Calculated properties

Within PBEsol, Mg2Zn2STe3 (Pm, #6) ((001)-plane biaxial strain: -0.8%) is found to have a first-shell Mg bond distance (max.) of 2.748 Å and an out-of-plane strain normal to (001) of 0.540 %. Mg2CdZnO4 (C2/m, #12) ((100)-plane biaxial strain: -1%) was studied in PBEsol, where its first-shell Mg bond distance (max.) equals 2.207 Å and its out-of-plane strain normal to (100) equals 0.796 %. Pb4Mg4S7Se (Cm, #8) ((100)-plane biaxial strain: +0.5%) was studied in PBEsol, where its first-shell Mg bond distance (max.) equals 2.638 Å and its out-of-plane strain normal to (100) equals -0.511 %. Mg3CdZn4O8 (Pm, #6) ((001)-plane biaxial strain: +3%) was studied in PBE, where its first-shell Mg bond distance (max.) equals 2.045 Å and its out-of-plane strain normal to (001) equals -3.493 %. MgZn2O3 (Imm2) (+0.8% biaxial strain in the (001) plane) was studied in PBEsol, where its first-shell Mg bond distance (max.) equals 1.973 Å. Within PBE, MgZn4SeTe4 (Imm2, #44) (uniaxial strain ∥ [001]: +2.4%) is found to have a first-shell Mg bond distance (max.) of 2.797 Å and a mean transverse strain ε_trans of -0.829 %. Within PBEsol, MgCuZn (Imma, #74) ((001)-plane biaxial strain: -0.8%) is found to have a first-shell Mg bond distance (max.) of 3.081 Å and an out-of-plane strain normal to (001) of 0.615 %. Within PBE, MgH2MoO5 (P-1, #2) (uniaxial strain ∥ [001]: +2%) is found to have a first-shell Mg bond distance (max.) of 2.245 Å and a mean transverse strain ε_trans of -0.368 %. MgZnF4 (Cmmm) (-1.6% uniaxial strain along [010]) was studied in LDA, where its first-shell Mg bond distance (max.) equals 1.982 Å and its mean transverse strain ε_trans equals 0.338 %. MgPtTiO4 (Imma, #74) (uniaxial strain ∥ [001]: -1%) was studied in PBEsol, where its first-shell Mg bond distance (max.) equals 2.054 Å and its mean transverse strain ε_trans equals 0.343 %. Within PBE, orthorhombic MgSiN2 (Pna21) (+2% uniaxial strain along [100]) is found to have a first-shell Mg bond distance (max.) of 2.140 Å and a mean transverse strain ε_trans of -0.500 %. Mg2SnSiN4 (C2, #5) (4 GPa) was studied in r²SCAN, where its first-shell Mg bond distance (max.) equals 2.096 Å and its relative change in volume ΔV/V0 equals -2.365 %. Within PBE, MgMnZnN3 (Cc) (+2.4% biaxial strain in the (100) plane) is found to have a first-shell Mg bond distance (max.) of 2.146 Å and an out-of-plane strain normal to (100) of -1.806 %. Within PBEsol, MgCd4O5 (Cm, #8) (2.5 GPa) is found to have a first-shell Mg bond distance (max.) of 1.990 Å and a relative change in volume ΔV/V0 of -2.207 %. MgCdZnO3 (P21, #4) ((001)-plane biaxial strain: +1.5%) was studied in r²SCAN, where its first-shell Mg bond distance (max.) equals 1.994 Å and its out-of-plane strain normal to (001) equals -2.883 %. Within PBEsol, Mg2ZnO3 (C2/m) (-2% biaxial strain in the (001) plane) is found to have a first-shell Mg bond distance (max.) of 2.127 Å and an out-of-plane strain normal to (001) of 1.483 %. Mg2ZnCl6 (C2/m, #12) ((100)-plane biaxial strain: +1%) was studied in PBE+D3(BJ), where its first-shell Mg bond distance (max.) equals 2.506 Å and its out-of-plane strain normal to (100) equals -0.550 %. Within r²SCAN, MgZn3O4 (Pm, #6) ((010)-plane biaxial strain: -0.75%) is found to have a first-shell Mg bond distance (max.) of 1.959 Å and an out-of-plane strain normal to (010) of 0.728 %. Within r²SCAN, wurtzite-stannite MgCu2SiSe4 is found to have a first-shell Mg bond distance (max.) of 2.602 Å. MgMnCo2Ag2 (P21/m, #11) (uniaxial strain ∥ [001]: -1.5%) was studied in PBEsol, where its first-shell Mg bond distance (max.) equals 2.768 Å and its mean transverse strain ε_trans equals 0.639 %. MgZnO2 (Pm, #6) ((001)-plane biaxial strain: -2.25%) was studied in PBE, where its first-shell Mg bond distance (max.) equals 1.989 Å and its out-of-plane strain normal to (001) equals 2.333 %. Within r²SCAN, alpha-MgSO4 (uniaxial strain ∥ [010]: -2.25%) is found to have a first-shell Mg bond distance (max.) of 2.136 Å and a mean transverse strain ε_trans of 0.445 %. Within r²SCAN, MgSnGe2N4 (Cm, #8) (20 GPa) is found to have a first-shell Mg bond distance (max.) of 2.109 Å and a relative change in volume ΔV/V0 of -12.78 %. MgHgSe2 (Pm) (+0.5% biaxial strain in the (001) plane) was studied in PBEsol, where its first-shell Mg bond distance (max.) equals 2.585 Å and its out-of-plane strain normal to (001) equals -0.497 %. SnMgSiGeN4 (Cm, #8) ((001)-plane biaxial strain: +2%) was studied in r²SCAN, where its first-shell Mg bond distance (max.) equals 2.130 Å and its out-of-plane strain normal to (001) equals -1.015 %. MgZrTa2O8 (Cm, #8) ((001)-plane biaxial strain: +2%) was studied in PBE, where its first-shell Mg bond distance (max.) equals 2.224 Å and its out-of-plane strain normal to (001) equals -1.068 %. Within PBEsol, Mg4CdO5 (Immm, #71) (2 GPa) is found to have a first-shell Mg bond distance (max.) of 2.203 Å and a relative change in volume ΔV/V0 of -1.247 %. Within PBEsol, MgHf2O5 (Cmcm, #63) (uniaxial strain ∥ [001]: +0.75%) is found to have a first-shell Mg bond distance (max.) of 2.277 Å and a mean transverse strain ε_trans of -0.153 %. Within PBEsol, MgAl (P2/m) (+0.5% uniaxial strain along [001]) is found to have a first-shell Mg bond distance (max.) of 3.514 Å and a mean transverse strain ε_trans of -0.135 %. MgZnSSe (Pmm2) was studied in PBE, where its first-shell Mg bond distance (max.) equals 2.564 Å. Mg3CdZn2O6 (Cm, #8) ((001)-plane biaxial strain: -1.2%) was studied in PBEsol, where its first-shell Mg bond distance (max.) equals 1.992 Å and its out-of-plane strain normal to (001) equals 1.345 %. Within r²SCAN, MgZn4O5 (Cm) (+0.5% biaxial strain in the (100) plane) is found to have a first-shell Mg bond distance (max.) of 1.968 Å and an out-of-plane strain normal to (100) of -0.563 %.